Task: estimate the harmonic transition-state theory on rev-vdW-DF2 result for decomposition of surface-bound TiF to Ti* and F* on Si-terminated C54 TiSi₂ (111) (remark: this method missed its lab check on barriers).
Answer: log10 of the rate constant of the forward reaction in s⁻¹ at 200 °C 1.3, log10 of the rate constant of the forward reaction in s⁻¹ at 300 °C 3.2, log10 of the rate constant of the forward reaction in s⁻¹ at 400 °C 4.6 and base-10 logarithm of the per-site reverse rate constant in s⁻¹ at 300 °C and unit coverages 12.4

Q: What does harmonic transition-state theory on RPBE//rev-vdW-DF2 give for splitting of chemisorbed MoO(OH) into adsorbed MoO₂ and a hydrogen adatom on Si-terminated MoSi₂(112) with the tetragonal structure?
A: The log10 of the rate constant of the forward reaction in s⁻¹ at 200 °C is 3.7, the log10 of the rate constant of the forward reaction in s⁻¹ at 300 °C is 5.2, the log10 of the rate constant of the forward reaction in s⁻¹ at 400 °C is 6.3 and the base-10 logarithm of the per-site reverse rate constant in s⁻¹ at 300 °C and unit coverages is -0.3.